ZrTa2C in Cmmm, orthorhombic, Si in an interstitial position by r²SCAN (remark: with one C atom pushed out of its site) -> relaxation volume of one Si interstitial 18.2 Å3
Sc3SbTe3 in I4_132, cubic, Si in an interstitial position by r2SCAN+rVV10 (remark: with one Sc atom pushed out of its site) -> relaxation volume of one Si interstitial 2.6 Å3
Y3InN in Pm-3m, cubic, Si in an interstitial position by r²SCAN -> relaxation volume of one Si interstitial 24.4 Å3, difference in total cell magnetic moment (with minus without one interstitial Si atom) 0.00 μB
Gd2W4O15 in P2_1/c, monoclinic, Si in an interstitial position by r²SCAN -> relaxation volume of one Si interstitial -13.4 Å3, difference in total cell magnetic moment (with minus without one interstitial Si atom) 2 μB
Ni3B in Pnma, interstitial Si by r²SCAN (remark: with one B atom pushed out of its site) -> relaxation volume of one Si interstitial 14.8 Å3
yttrium tetraboride in P4/mbm, tetragonal, Si in an interstitial position by r²SCAN (remark: with one B atom pushed out of its site) -> relaxation volume of one Si interstitial 15.4 Å3
Mg4CdTe5 in P3m1, trigonal, Si in an interstitial position by r2SCAN+rVV10 -> relaxation volume of one Si interstitial 15.3 Å3, difference in total cell magnetic moment (with minus without one interstitial Si atom) 0.00 μB
gadolinium pyrosilicate in P2_1/c, monoclinic, Si self-interstitial by r²SCAN -> relaxation volume of one Si interstitial 29.7 Å3, difference in total cell magnetic moment (with minus without one interstitial Si atom) 0.00 μB
cobalt carbodiimide in P6_3/mmc, hexagonal, Si in an interstitial position by r²SCAN -> relaxation volume of one Si interstitial 12.0 Å3, difference in total cell magnetic moment (with minus without one interstitial Si atom) 4 μB